| crystal | space group | functional | result |
|---|---|---|---|
| Ga2Ni7Y3 | No. 166 | r2SCAN meta-GGA | modulus of rigidity 62.5 GPa; elastic modulus (E) 162 GPa; lateral contraction ratio ν 0.30; theoretical density 7.61 g/cc; bulk modulus B 133 GPa; universal anisotropy index A^U 0.21 |
| ZnCa2N2 | No. 12 | r2SCAN meta-GGA | bandgap pressure coefficient α_P -14.2 meV/GPa; calculated dE_g/d ln V 0.88 eV; calculated volume deformation potential of the minimum direct band gap 0.88 eV; bulk modulus B 62.0 GPa |
| HfFePt2 | P4/mmm | r2SCAN meta-GGA | average interband ε₂ between 800 and 2500 nm 20 |
| Sn4Pd2Y | No. 62 | r2SCAN meta-GGA | yttrium 4d occupation number per atom 2.1; yttrium 4d band centre (filled states only, Fermi level at zero) -2.88 eV; palladium 4d occupation number per atom 9.3; palladium 4d band centre (filled states only, Fermi level at zero) -3.83 eV; tin 5s occupation number per atom 1.5; tin 5s band centre (filled states only, Fermi level at zero) -7.49 eV |
| Al2Fe3Cr | No. 65 | r2SCAN meta-GGA | C44 112 GPa; C55 112 GPa; C66 47.9 GPa |
| Ni2PaH6 | No. 191 | r2SCAN meta-GGA | ⟨q_Bader⟩(Pa) 1.98 e; ⟨q_Bader⟩(Ni) 0.20 e; ⟨q_Bader⟩(H) -0.39 e |
| CoSb2O3Cl2 | No. 2 | r2SCAN+U+rVV10 | highest spin moment in any atom-centred sphere 2.56 Bohr magnetons |
| Ga4MnZnS8 | No. 5 | r2SCAN meta-GGA | size of the Mn NMR quadrupolar coupling C_Q 9.92 MHz; Mn NQR frequency ν_NQR (highest line) 2.94 MHz |
| ZnCu4Ni15 | No. 123 | r2SCAN meta-GGA | Ni 3d contribution to N(E_F) in states per eV per Ni atom 0.86; Cu 3d contribution to N(E_F) in states per eV per Cu atom 0.24; Zn 3d contribution to N(E_F) in states per eV per Zn atom 0.018 |
| Pt2LuSi | No. 62 | r2SCAN meta-GGA | interband part of Im ε(ω) at a photon energy of 0.5 eV 26; interband part of Im ε(ω) at a photon energy of 0.75 eV 26; interband part of Im ε(ω) at a photon energy of 1 eV 19; interband part of Im ε(ω) at a photon energy of 1.25 eV 22; interband part of Im ε(ω) at a photon energy of 1.5 eV 20; interband part of Im ε(ω) at a photon energy of 2 eV 20 |
| Al2CuZr5 | No. 55 | r2SCAN meta-GGA | formation energy -0.27 eV/atom |
| Sc4GeBiSe2 | No. 10 | r2SCAN meta-GGA | scandium 3d occupation number per atom 1.8; scandium 3d band centre (filled states only, Fermi level at zero) -2.76 eV; germanium 4s occupation number per atom 1.5; germanium 4s band centre (filled states only, Fermi level at zero) -8.64 eV; germanium 4p occupation number per atom 3.4; germanium 4p band centre (filled states only, Fermi level at zero) -2.14 eV |
| NiZnGe2O6 | No. 15 | r2SCAN+U | K_0 125 GPa |
| RhTiHf | No. 123 | r2SCAN meta-GGA | calculated band gap E_g 0.00 eV |
| C10H18O2 | No. 4 | r2SCAN+rVV10 | volume per atom 7.7 Å3/atom |
| WK2Br2Cl4 | No. 87 | HSE06 hybrid DFT | calculated minimum vertical gap between the valence and conduction bands 1.51 eV |